Computed values

Calculations on Pb$_{2}$W$_{2}$S$_{3}$Se$_{5}$ (P3m1, trigonal) with HSEsol yield a computed band-gap energy of 0.00 eV.
Calculations on SbNS$_{2}$Cl$_{6}$ (Immm, orthorhombic) (external pressure of 8 GPa) with optB86b-vdW yield a computed band-gap energy of 1.02 eV.
With GW (G0W0@HSE06), we obtain for MgZn$_{3}$Se$_{2}$Te$_{2}$ (Cmm2, orthorhombic) a computed band-gap energy of 2.55 eV.
With HSE06, we obtain for CuAgSbO$_{3}$ (Pc, monoclinic) a computed band-gap energy of 2.54 eV.
Calculations on AgAlGeO$_{4}$ (I$\bar{4}$, tetragonal) (ordered I$\bar{4}$ structure with 100% unlike-atom pairs) with HSE12s yield a computed band-gap energy of 3.91 eV.
Calculations on BaGeO$_{3}$ (R$\bar{3}$m, rhombohedral) (constrained to the BaSiO$_{3}$ lattice) with LDA yield a computed band-gap energy of 3.19 eV.
Calculations on Sc5Ag4Zn (P4/mmm) (-1.5% uniaxial strain along [110]) with HSE06 yield a computed band-gap energy of 0.00 eV.
Calculations on Cd$_{4}$GeSiO$_{8}$ (P2/m, monoclinic) (constrained to the Cd$_{4}$SnSiO$_{8}$ lattice) with r²SCAN yield a computed band-gap energy of 1.02 eV.
With vdW-DF3-opt1, we obtain for the Ta-Co compound Ta$_{3}$Co$_{2}$ (I4/mmm, tetragonal) a computed band-gap energy of 0.00 eV.
With mBEEF, we obtain for FeCu$_{3}$C$_{6}$N$_{6}$ (P$\bar{3}$1m, trigonal) (constrained to the FeAg$_{3}$C$_{6}$N$_{6}$ lattice) a computed band-gap energy of 0.00 eV.
With evGW0@r2SCAN, we obtain for Ge4SeTe3 (Pm) (+1.6% uniaxial strain along [100], other dimensions held) a computed band-gap energy of 0.25 eV.
With HSE06, we obtain for Ga$_{7}$As$_{6}$Sb (R3m, rhombohedral) a computed band-gap energy of 0.47 eV.
With PBEsol, we obtain for cesium tantalum iodide (Cs$_{2}$TaI$_{6}$) (P$\bar{3}$m1, trigonal) a computed band-gap energy of 0.00 eV.
With PBEsol+DMFT, we obtain for hafnium vanadium antimonide (HfVSb) (I4/mmm, tetragonal) (under biaxial strain of +1% in the (110) plane) a computed band-gap energy of 0.00 eV.
With TASK, we obtain for CaAlBSnO$_{6}$ (R3, rhombohedral) a computed band-gap energy of 4.77 eV.
Calculations on chromium palladium arsenide (CrPd$_{5}$As) (P4/mmm, tetragonal) with r²SCAN (remark: not the ground state) yield a computed band-gap energy of 0.00 eV.
Calculations on Al$_{2}$Ga$_{2}$P$_{3}$As (P3m1, trigonal) with CAM-B3LYP yield a computed band-gap energy of 4.92 eV.
With HSE06, we obtain for sodium chromium oxide (Na$_{2}$CrO$_{4}$) (R$\bar{3}$, rhombohedral) a computed band-gap energy of 4.41 eV.
Calculations on Ta$_{2}$MoWSi$_{2}$C$_{6}$ (Cm, monoclinic) with HSE06 yield a computed band-gap energy of 0.00 eV.
With PBEsol, we obtain for the Fe-Co-Pt compound Fe$_{3}$Co$_{3}$Pt$_{2}$ (Fmmm, orthorhombic) (under biaxial strain of -0.75% in the (010) plane) a computed band-gap energy of 0.00 eV.
Calculations on the Ti-Nb-Mo-Ni compound Ti$_{2}$Nb$_{2}$MoNi (P4mm, tetragonal) (under biaxial strain of +1.5% in the (110) plane) with r²SCAN yield a computed band-gap energy of 0.00 eV.
Calculations on AgCdSbS$_{4}$ (P1, triclinic) with EV93 yield a computed band-gap energy of 0.98 eV.
With HSE06, we obtain for CrAs2 (Pnn2) (at 10 GPa) (remark: doubtful: the gap is so narrow that the bands may be crossed or inverted) a computed band-gap energy of 0.02 eV.
With BEEF-vdW, we obtain for Ni6CuAgIn4 (I4/mmm) (on the lattice of Ni6CuAgAl4) a computed band-gap energy of 0.00 eV.
With LDA, we obtain for KRuO3 (R-3) (+3% biaxial strain in the (0001) plane) a computed band-gap energy of 0.00 eV.
Calculations on the Ag-Cu-In compound Ag$_{12}$CuIn$_{3}$ (P4/mmm, tetragonal) with PBEsol yield a computed band-gap energy of 0.00 eV.
Calculations on lanthanum germanide (LaGe) (P6$_{3}$/mmc, hexagonal) (wurtzite input cell) with r²SCAN yield a computed band-gap energy of 0.00 eV. In experiments on LaGe (Pnma), the band gap is 0 eV (metallic, no gap).
Calculations on NiRhF6 (P312) with r2SCAN-L (remark: doubtful: the gap is so narrow that the bands may be crossed or inverted) yield a computed band-gap energy of 0.03 eV.
Calculations on Mn3STe2 (Imm2) with HSE06 (remark: not the ground state) yield a computed band-gap energy of 1.44 eV.
Calculations on NiSiP$_{2}$ (P$\bar{4}$m2, tetragonal) (under biaxial strain of +1% in the (001) plane) with LDA yield a computed band-gap energy of 0.00 eV.
With B1WC, we obtain for ZnCd$_{4}$S$_{4}$Se (P1, triclinic) a computed band-gap energy of 1.96 eV.
Calculations on CdSiSe (P3m1) (at 1 GPa) with rMS-RPBEl yield a computed band-gap energy of 0.00 eV.